Formula, Space group, System, Method, Remark, Result
RhSiTi (100), Pnma, film thickness 6.2 Å, r2SCAN+SOC, -, E_vac − EF 3.1 eV
CsNaSe, P4/nmm, "neutral missing sodium atom, pure-element reservoirs, 24-atom supercell", MS0, doubtful: it includes the strain energy of another functional's geometry, energy of formation 2.8 eV
Ca3CoMnO6, R-3c, -, hybrid DFT (HSE06), -, calculated ε(lowest unoccupied) − ε(highest occupied) 3.374 eV; maximum local spin moment 2.894 μ_B
IrRu3O8, R-3, -, DFT (r2SCAN), -, heat of formation -1.1 eV per atom
Al2CS, I-42d, -, r2SCAN-L, -, calculated largest spacing between adjacent energy levels near the Fermi level 1.947 eV; calculated ε(lowest unoccupied) − ε(highest occupied) 1.947 eV
AuBaIn3, I4mm, "neutral gold interstitial, pure-element reservoirs, 25-atom supercell", r2SCAN+SOC, doubtful: it includes the strain energy of another functional's geometry, energy of formation 0.7 eV
La2ScAlO6, P21/c, "Pb substituting for Al, 1 in 4", DFT (r2SCAN), -, a 5.634 Å; b-axis length 5.686 Å; unit-cell parameter c 9.785 Å; average distance from the impurity site to the 6 nearest atoms 2.230 Å; change in average atomic volume 5.920 %
PtRu5, P-62m, "gold-on-ruthenium substitution (next to 3 Pt and 9 Ru), substitution level 1/30", DFT-PBEsol, -, density of electronic states g(E) within roughly 0.4 eV on either side of the Fermi level 0.964 states/eV per atom